Formula & Symmetry & Functional & Remark & Transverse speed of sound in a polycrystal [km/s] & Elastic Debye temperature [K] \\
\hline
ordered LaAl0.25Ga0.75O3 & #2 & GGA-PBEsol & - & 3.529 & 519.0 \\
Mn3FeCo4 & #25 & MACE-MPA-0 (machine-learned potential) & - & 3.052 & 459.7 \\
BeCd3Te3Se & #160 & PET-MAD-S 1.6 (machine-learned potential) & - & 1.820 & 195.3 \\
ordered CuCNSe0.75S0.25 & #8 & PET-OMAD-S (machine-learned potential) & - & 2.101 & 266.2 \\
Ru8CoRhNi6 & Cm & PET-OMat-S (machine-learned potential) & - & 3.147 & 449.7 \\
Ti4SiGeW2C8 & Cm & PET-MAD-S 1.6 (machine-learned potential) & - & 3.664 & 523.3 \\
Ti3VCo4 & #123 & GGA-PBEsol & - & 2.959 & 427.2 \\
Ta2Ti3Pt3 & #65 & MACE-MPA-0 (machine-learned potential) & - & 1.596 & 212.9 \\
NiPtAg4Cu10 & #6 & EAM (force field) & - & 1.756 & 247.8 \\
NbMoW12Al2 & #12 & PET-MAD-S 1.6 (machine-learned potential) & - & 2.571 & 339.8 \\
V4CoOs3 & #229 & LDA & - & 2.794 & 400.4 \\
magnesium azide (MgN6) & #70 & GGA-PBEsol & doubtful: it relaxed to a cell whose proportions differ from the given one's by over 8% & 2.110 & 267.8 \\
ordered Y2PTe0.25Se0.75 & #44 & PET-MAD-S 1.6 (machine-learned potential) & - & 2.945 & 334.6 \\
Ta7VCr2Rh2 & #8 & PET-OMat-S (machine-learned potential) & - & 2.273 & 301.0 \\
Co2Pd2PtMn4 & C2/m & MACE-MPA-0 (machine-learned potential) & - & 2.484 & 343.7 \\
ordered Mg0.4Zn0.2Cd0.4O & #8 & SevenNet-0 (machine-learned potential) & - & 2.565 & 356.3 \\
TaRhCuNi3 & R3m & r²SCAN & - & 3.071 & 445.3 \\
MgPb2SSe2 & Imm2 & GGA-PBEsol & - & 1.965 & 223.8 \\
Mo4WAl & C2/m & EAM (force field) & - & 3.066 & 405.1 \\
BeZn3Se3S & #160 & PET-MAD-S 1.6 (machine-learned potential) & - & 2.763 & 334.8 \\
ordered Mg0.25Zn0.25Hg0.5Se0.25Te0.75 & #25 & MACE-MPA-0 (machine-learned potential) & - & 1.576 & 164.1 \\
Au10ZnAgSb2 & #139 & PET-MAD-S 1.6 (machine-learned potential) & - & 0.997 & 125.1 \\
Zr8Ir5RhCo2 & #8 & SevenNet-l3i5 (machine-learned potential) & - & 1.542 & 198.4 \\
Rb2ZnGe & #63 & GGA-PBEsol & - & 1.371 & 141.5 \\
MnCoFe2Pd6Ni6 & #107 & PET-OMat-S (machine-learned potential) & - & 2.742 & 386.8 \\
MgSc3Ru2Ir2Zn4 & Cm & PET-OMat-S (machine-learned potential) & - & 2.348 & 311.6 \\
VIr2 & #141 & GGA-PBEsol & - & 3.142 & 436.1 \\
Fe4Co4Ni5 & #87 & GGA-PBEsol & - & 3.296 & 498.4 \\
ordered SrNa2Se1.5S0.5 & #8 & SevenNet-0 (machine-learned potential) & - & 2.299 & 252.1 \\
GdCu2Ge2 & #139 & GGA-PBEsol & - & 2.678 & 348.4 \\
CaMgC3 & Pmn21 & GGA-PBEsol & - & 3.428 & 471.3 \\
Al2Ga3Sb3Se3 & Pmm2 & PET-OMat-S (machine-learned potential) & - & 2.078 & 222.3 \\